1. CsVI3 (No. 194), magnetic ordering: ferromagnetic: rSCAN max. atomic spin moment ms 2.658 μ_B [experiment: CsVI3 (CsNiCl3 type, P63/mmc): ordered moment = 1.6 μB (for V, extrapolated to 0 K)]
2. rhenium ditelluride (ReTe2) (No. 160), at a pressure of 1.5 GPa: rev-vdW-DF2 DOS at EF 0.851 states/eV per atom, Fermi velocity averaged over the Fermi surface 2.404 10⁵ m/s
3. Sr2HfGeO6 (Fm-3m): PBEsol directionally averaged hole effective mass (harmonic mean) 1.102 m_e
4. ordered Mg0.5Zn0.5Te (No. 156), (11-20) biaxial strain, ε = +4.5%: RPBE strain energy Es 25.72 meV per atom, average in-plane stress (tensile positive) 2.688 GPa
5. ordered Si0.5Ge2.5N4 (No. 166): PBEsol volume 9.7 A^3/atom
6. B3NPAs (No. 8): PBEsol formation energy -0.09 eV/atom
7. Mn3Al (I4/mmm): PET-OMat-S (machine-learned potential) formation energy -0.16 eV/atom
8. zirconium trisulfide (ZrS3) (No. 11), (001) biaxial strain, ε = +1%: GFN1-xTB (tight binding) (remark: doubtful: it relaxed to a cell whose proportions differ from the given one's by over 8%) frequency of the lowest Γ-point optical mode (negative values denote imaginary frequencies) 78.32 cm⁻¹
9. HgZn2O3 (C2): MACE-MPA-0 (machine-learned potential) frequency of the lowest Γ-point optical mode (negative values denote imaginary frequencies) 46.88 cm⁻¹
10. HfWMo2N4 (C2/m), +1% biaxial strain in the (001) plane: r2SCAN longest W bond length in the first coordination shell 2.228 Å, strain along the (001) plane normal -0.614 %
11. α-cesium chloride: LDA calculated minimum direct band gap 4.793 eV [experiment: band gap = 8.3 eV]
12. In6Se5S, sheet, +2% uniaxial strain along a shortest lattice vector: r2SCAN+D3(BJ) strain energy Es 2.275 meV per atom, in-plane uniaxial stress (+ tensile, − compressive) 1.039 N/m
13. WMoS3Te (No. 156), (0001) biaxial strain, ε = +3%: PBE+D3(BJ) frequency of the lowest Γ-point optical mode (negative values denote imaginary frequencies) 31.46 cm⁻¹
14. CoNi4Si10 (Immm): LDA D(E) averaged from about 0.4 eV below to about 0.4 eV above EF 0.224 states/eV per atom
15. ZnGe2O5 (No. 2): r2SCAN volumetric mass density 5.778 g cm⁻³, average nearest-neighbour interatomic distance 1.816 Å, lattice constant a 5.137 Å, b 5.446 Å, c-axis length 6.876 Å, mean distance between the zinc site and the 6 closest atoms 2.190 Å
16. TiNiGe half-Heusler: GW (G0W0@PBEsol) calculated minimum direct band gap 2.004 eV
17. Bi3SbTe6 (No. 160), (0001) biaxial strain, ε = -0.8%: GFN1-xTB (tight binding) volume 30.0 A^3/atom
18. α-iron: optB88-vdW θD^el 483.6 K [experiment: Debye temperature = 467 K (α, bcc)]
19. Cs4GaVAs4 (No. 23): PBEsol magnetic moment 0.01 μB per atom
20. Ta2InSnS4 (No. 187), +0.75% [0001] uniaxial strain: PET-OMat-S (machine-learned potential) volume 21.6 A^3/atom
21. BAlNP (No. 26): MACE-MPA-0 (machine-learned potential) VRH shear modulus G 43.53 GPa, VRH-averaged elastic modulus E 115.3 GPa, ν_VRH 0.325, longitudinal wave velocity of the polycrystalline aggregate 7.649 km/s, isotropic aggregate VS 3.897 km/s, θD^el 568.0 K
22. PtNi4Zn5 (No. 12): PET-OMat-S (machine-learned potential) VRH shear modulus G 57.62 GPa, VRH-averaged elastic modulus E 153.5 GPa
23. orthorhombic perovskite BTO, +3% axial strain along [010] at fixed cross-section: HSEsol calculated minimum direct band gap 4.462 eV [experiment: unstrained BaTiO3 (tetragonal, P4mm): smallest direct gap = 3.13 eV (single crystal, 298 K, from k^2 extrapolation, optical absorption edge)]
24. zinc germanium nitride (ZnGeN2) (No. 160), +2% axial strain along [0001] at fixed cross-section: PBEsol (remark: doubtful) minimum first-shell coordination distance d_min of N 1.789 Å
25. RbScO2 (No. 194): LDA me* 0.61 m_e
26. ordered W0.25Mo0.75N (No. 187): PET-OMAD-S (machine-learned potential) formation energy -0.59 eV/atom
27. Hf2ZrS2Se4, freestanding sheet, uniaxially strained in-plane by +2.25%, normal to a shortest lattice vector, remaining dimensions unchanged: r2SCAN+rVV10 (remark: doubtful) electron affinity 4.96 eV
28. ScBiO3 (No. 161): LDA (remark: doubtful: it includes the strain energy of another functional's geometry) formation energy -2.57 eV/atom
29. InGa3P2As2 (No. 25), (001) biaxial strain, ε = +1%: PBE0@PBE calculated minimum direct band gap 2.058 eV
30. FeNi9 (P-6m2): PBE volumetric mass density 8.838 g cm⁻³, average nearest-neighbour interatomic distance 2.491 Å, lattice constant a 2.491 Å, c-axis length 20.43 Å, mean distance between the nickel site and the 12 closest atoms 2.494 Å
31. TiSnS4, freestanding sheet, lattice fixed to that of ZrSnS4: PBE electron affinity 6.34 eV
32. barium aluminum tantalate (Ba2AlTaO6) (No. 123): PBE (remark: without LO-TO splitting) highest-frequency Γ mode without LO–TO splitting 666 cm⁻¹